At the r2SCAN level, AgAlTiSe4 in I-4 shows a mean atomic volume of 27 A^3/atom.
According to r2SCAN, Ni2CuIn4 in R-3m has a mean atomic volume of 19 A^3/atom.
According to PBEsol, HgAl4P4Te in R3m has a mean atomic volume of 23 A^3/atom.
According to r2SCAN, CrFe5Ni in R3m (remark: doubtful) has a mean atomic volume of 12 A^3/atom.